compound; symmetry; system; theory; remark; result
the gas-phase reaction Rh(MeCp)(chd) → Rh(MeCp) + chd; -; chd: 1,3-cyclohexadiene; PBE0-D3(BJ); not checked against measurements; "molar reaction enthalpy at 298 K 332.0 kJ mol⁻¹; reaction entropy change, ΔSr, at 298 K and 1 bar 212 J/(mol K)"
iPrOH adsorbed on bare CoSi2(111), ending in a Si-Co-Si trilayer; -; adsorbed without dissociation, 0.91/nm²; r²SCAN+rVV10; -; "net QTAIM charge of the adsorbate -0.06 e; Φ(with adsorbate) − Φ(without adsorbate) -1.31 eV"
ClF3 on Si0.5Ge0.5(100)-(2×1):H, one H on every dimer atom; -; adsorbed without dissociation, 0.82/nm²; HSE06-D3//r²SCAN+rVV10; "not checked against measurements; one random arrangement of the alloy; at best metastable, as a reacted form is lower in r2SCAN+rVV10"; electronic adsorption energy ΔE_ads, exothermic negative -0.25 eV
gas-phase dissociative electron attachment e⁻ + Hf(MeCp)2Me → Hf(MeCp)2 + CH3⁻; -; -; r²SCAN-D4//ωB97X-D3(BJ); "not checked against measurements; a ground state's spin is unsure"; thermochemical threshold at 0 K 3.19 eV
zirconium impurity at the CSL Σ5 (310)[001] symmetric tilt boundary in fcc copper; -; solute coverage of one atom per 0.81 nm²; r2SCAN; only its sign was checked against measurements; "change in Griffith work of interfacial separation per solute atom (Rice-Wang, negative if embrittling), solute kept at the site where cleavage finds it 1.37 eV; areal change in separation energy caused by the solute, with no solute rearrangement to other sites on the fracture surface 0.27 J m-2"
Ru; P6_3/mmc; F trapped at a vacancy; r2SCAN; not checked against measurements; "log10 of the vacancy concentration per host atom required to trap 50% of the F at 100 °C -58.4; log10 of the vacancy concentration per host atom required to trap 50% of the F at 400 °C -32.8; log10 of the vacancy concentration per host atom required to trap 50% of the F at 800 °C -20.9"
MgO; -; B substituting for Mg, charge 0, spin 1/2, about C3v symmetry, nucleus: O with 6 Mg at 2.09 to 2.12 Å, 2.99 Å from the atom with the most spin; PBEsol on HSE06 geometries; -; "isotropic hyperfine parameter a for ¹⁷O -16.6 MHz; anisotropic ¹⁷O hyperfine coupling constant b (A∥ = a + 2b) -0.34 MHz; quadrupolar coupling constant χ of oxygen-17 0.42 MHz; spin density integrated over the atom's Voronoi cell 0.004 electrons"
amorphous oxide with a metal composition of In:Ga:Zn = 2:1:2; -; "H atom (of a hydroxyl; nearest O at 0.987 and 1.73 Å; its O has In at 2.12 Å (which has 6 O), In at 2.20 Å (5 O), Zn at 2.27 Å (5 O)) at interstitial H (charge -1; as a hydroxyl; nearest metals Zn at 2.6 Å, In at 2.7 Å, In at 2.7 Å, In at 2.8 Å and Zn at 3.0 Å)"; r2SCAN; "such values missed their lab check, which had only other elements; a learned potential made the glass; metals trap two of the electrons, and in HSE06 such forms are almost never as stable as charge +1; includes a lasting rearrangement of the glass"; "electric quadrupole coupling constant C_Q of the ²H nucleus 0.223 MHz; electric field gradient asymmetry parameter 0.05"
initially bare amorphous HfO2, after adsorbing 7.5 HBr per nm²; -; 1.20 nm² cell; r²SCAN+rVV10; "a rebuilt layer, which a real surface needn't reach; one patch of a glass that a learned potential made"; "energy of the highest occupied electronic state in the slab's upper half, with the vacuum level at zero -7.57 eV; LUMO energy of the top half of the slab with respect to the vacuum level -3.73 eV"
gaseous MgBr(OH); -; name: bromo(hydroxo)magnesium; ωB97M-V//ωB97X-D3(BJ); -; "energy change of the cation on relaxation from the neutral geometry -0.38 eV; energy of the relaxed anion relative to the anion at the neutral geometry -0.44 eV"
ionizing electron–AlCl2(NC4H8) collision in the gas phase that yields the AlCl2 cation, a neutral NC4H8 fragment and 2 free electrons; -; ligand: pyrrolidino; PBE0-D3(BJ)//ωB97X-D3(BJ); not checked against measurements; thermochemical threshold at 0 K 11.66 eV
Cu on Ta's site in amorphous Ta4N; -; mean over sites; r2SCAN; "not checked against measurements; a learned potential made the glass; some hops differ from the host atom's; sites were chosen for an easy hop of the host's atom"; "Eb(solute–V_Ta), neighbouring pair, positive for attraction -0.08 eV; ΔEa vs Ta self-diffusion, vacancy hop (barrier difference − binding) -0.14 eV"
a-SiO2 (4.1 OH/nm²); -; "C atom (in a molecule with no bond to the surface; bonded to 2 H, N and C; one of 4 alike) of intact adsorbed SiH2(NEt2)2, adsorption density 0.69 nm⁻²"; PBEsol ΔSCF on r²SCAN+rVV10 geometries; "not checked against measurements; one small patch, and a learned potential made the glass; the surface is metastable, as it has a lower form"; core-level C 1s binding-energy shift (relative to C bonded to 2 H, N and C in gaseous SiH2(NEt2)2) -0.23 eV
stack of Al2O3 on As-terminated GaAs(001); -; interface 1, the upper As-terminated (001) face of GaAs against Al2O3; TASK; "one small model of the interface; the same calculation in HSE06 missed its lab check"; "valence band discontinuity, Ev(GaAs) − Ev(amorphous Al2O3) 3.71 eV; conduction band edge offset between GaAs and amorphous Al2O3 (positive when the GaAs edge is lower) 0.85 eV"
the gas-phase ion-pair formation e⁻ + SiMe3(OCH2CF3) → SiMe2(OCH2CF3)⁺ (rearranged) + CH3⁻ + e⁻; -; -; r²SCAN-D4//ωB97X-D3(BJ); not checked against measurements; thermochemical threshold at 0 K 9.80 eV
bond-cleaving attack of water, assisted by ethylenediamine (en), on the Si–N bond of the Si3N4 cluster model SiF3-N(SiH3)2 in the aqueous phase; -; 3 extra explicit H2O, [etchant] = 1 M, associative pathway; LC-ωPBE-D3(BJ)/SMD//B3LYP-D4; "this method missed its lab check; in ωB97M-V/SMD it lies below a neighboring minimum, so is no barrier from that side"; free energy of the second transition state (2 hydrogen transfers) with respect to the isolated reactants at 25 °C -5.1 kJ mol⁻¹
vitreous HfAl2O5; -; reaction Al-O + NH3 → Al-NH2 + H-O of one molecule with one Al-O bond, for a representative 1.79 Å bond between the Al under attack (bound to 4 O) and the leaving-group O (bound to 1 Al and 2 Hf, at 120° and 128° to the bond); r²SCAN+rVV10; "a learned potential made the glass; other bonds change too; the attacked bond doesn't fully break"; ΔZPE of reaction (vs. free molecule + bare glass) 0.14 eV
the reaction SiHF* → SiF* + H* on Si-terminated MnP-type RhSi(011) (axes b < a < c); -; -; rev-vdW-DF2; not checked against measurements; reaction energy relative to isolated adsorbed species, without coadsorbate interactions 0.08 eV
the gas-phase dissociative electron attachment e⁻ + GeMe3Br → GeMe2Br + CH3⁻; -; -; CCSD(T)//ωB97X-D3(BJ); not checked against measurements; thermochemical threshold at 0 K 3.39 eV
perovskite BaTiO3 with 5 Sn for Ti in 8 formula units; -; one quasi-random cell, stress-free, space group Amm2; r²SCAN+rVV10; not checked against measurements; largest deviation of O from its ideal lattice site 0.08 Å
β-Ga2O3; -; F-N pair (F_O–N_O), charge 0, on the O site with 3 Ga at 1.84 to 1.94 Å and the O site with 4 Ga at 1.87 to 2.07 Å, atom: N with 4 Ga at 1.88 to 1.97 Å, part of the defect; r²SCAN ΔSCF; such values missed their lab check; "N 1s binding energy minus that of nitrogen substituting for oxygen in charge state -1 0.75 eV; initial-state contribution to the N 1s core-level shift relative to substitutional N on the O site in charge state -1 0.75 eV; final-state relaxation contribution to the N 1s BE shift (reference: N on the O sublattice at charge -1) 0.00 eV"
substrate-free ZrO2 film 6 cation layers thick, cut parallel to the (110) plane of the monoclinic P21/c crystal; -; pristine surface; one-shot HSE06 on r²SCAN+rVV10 orbitals and geometries; not checked against measurements; "surface energy γ (mean of both faces) 1.36 J m-2; energy difference E − Em (m: bulk monoclinic P21/c phase) 546.2 meV per cation"
AlH(CH3)(ads) → Al(CH3)(ads) + H(ads) on IrAl(110) with mixed Al/Ir termination; -; -; RPBE//rev-vdW-DF2; "this method puts whole depositions too far uphill; a bond is so stretched that an adsorbate may be little more than its pieces"; reaction energy relative to isolated adsorbed species, without coadsorbate interactions -0.07 eV
Si(110):H (one H per top Si atom) after 4.8 nm⁻² of the H is displaced by Cl; -; reaction H(surface) + HCl(g) → Cl(surface) + H2(g), 1.25 nm² surface cell; r²SCAN+rVV10; this method missed its lab check on metals; "average reaction energy from zero to this coverage -0.81 eV; coverage-averaged reaction energy, 2.4 nm⁻² → this coverage -0.78 eV"
gaseous SnCl3(OH); -; name: trichloro(hydroxo)tin; ωB97M-V//ωB97X-D3(BJ); -; "Cl 3p character of the added electron's orbital in the geometry-optimised anion 42 %; Sn 5s character of the added electron's orbital in the geometry-optimised anion 33 %; Sn 5p character of the added electron's orbital in the geometry-optimised anion 15 %; O 2p character of the added electron's orbital in the geometry-optimised anion 4 %; RMS orbital radius of the additional electron in the relaxed negative ion 2.2 Å"
gaseous CoCl3; -; name: cobalt trichloride; binary-encounter-Bethe (BEB) theory on Hartree-Fock orbitals with an ωB97M-V threshold; "not checked against measurements; Hartree-Fock's electronic state may differ from DFT's"; "Maxwellian-averaged ionization rate coefficient at an electron temperature of 2 eV 1.2e-16 m³/s; Maxwellian-averaged ionization rate coefficient at an electron temperature of 3 eV 1.4e-15 m³/s; Maxwellian-averaged ionization rate coefficient at an electron temperature of 5 eV 1.2e-14 m³/s; Maxwellian-averaged ionization rate coefficient at an electron temperature of 10 eV 7.1e-14 m³/s"
bare Mo(110); -; "reaction MoCl5 → MoCl4* + Cl* at a full inhibitor layer of butyl(dimethylamino)dimethylsilane (bound by SiMe2(nBu)(NMe2) → SiC8H20N* + ½ H2; 2.0 per nm²), 1.54 nm² cell, gas at 10 Pa"; transition-state theory on optB88-vdW//r²SCAN+rVV10; "not checked against measurements; an upper limit; other bonds change too; the adsorbed precursor is ionized, so this holds only at about one per cell; the inhibitors move aside, over an unknown barrier; with estimated vibrations"; "log10 of the net rate per site in s⁻¹ at 250 °C, ignoring competing reactions 4.1; log10 of the net rate per site in s⁻¹ at 400 °C, ignoring competing reactions 4.1; log10 of the net rate per site in s⁻¹ at 550 °C, ignoring competing reactions 4.0"
the gas-phase dissociation CH2FCl → CHFCl + H; -; -; r²SCAN-D4//ωB97X-D3(BJ); not checked against measurements; BDE at 0 K 3.95 eV
ethylenediamine-promoted aqueous Si-C bond breaking by H2O in the Si(OSiH3)3-CH3 cluster model of low-k carbon-doped oxide; -; 3 extra explicit H2O, [etchant] = 1 M, associative pathway; r²SCAN-D4/SMD//B3LYP-D4; this method missed its lab check; "free energy of activation ΔG_act (25 °C, max. rise from reactants or any prior minimum) 147.4 kJ mol⁻¹; lg(k/s⁻¹) per bond from Eyring theory at 25 °C and c(etchant) = 1 mol/L -13.0"
gas-phase reaction LaCl2(NCO)⁻ → LaCl2⁻ + NCO; -; -; ωB97M-V//ωB97X-D3(BJ); not checked against measurements; reaction energy for dissociation at 0 K 5.43 eV
SiH2(NEt2)2 adsorbed on hydroxylated rutile SnO2(110), with 4.7 terminal OH and 4.7 bridging OH per nm²; -; coverage 0.58 per nm², reacted: SiC8H23N2 (with H from the surface, on O); RPBE-D3//r²SCAN+rVV10; "not checked against measurements; depends on the slab's thickness; other products may be lower"; reactive adsorption energy from the gas (negative if exothermic) -0.99 eV
amorphous oxide with a metal composition of In:Ga:Zn = 3:1:2; -; "O atom (of a hydroxyl; neighbours Zn at 2.01 Å (which has 6 O), In at 2.18 Å (5 O), In at 2.36 Å (6 O); H at 0.967 Å; 0.97 Å from the defect) at interstitial H (charge +1; as a hydroxyl; nearest metals Zn at 2.4 Å, In at 2.5 Å, Ga at 2.6 Å, Ga at 2.9 Å and In at 2.9 Å), 1 eV broadening applied, energy calibrant: measured ZnO peak"; r²SCAN with a full core hole; "such values missed their lab check; a learned potential made the glass; includes a lasting rearrangement of the glass"; "E_onset (O K-edge, σ = 0.25 Mb) 533.30 eV; E_centroid (O K-edge XAS, 528–548 eV) 539.26 eV; energy of the 1st of 2 peaks in the oxygen K-edge X-ray absorption spectrum 534.7 eV; O K-edge NEXAFS peak energy (2nd peak out of 2) 539.6 eV"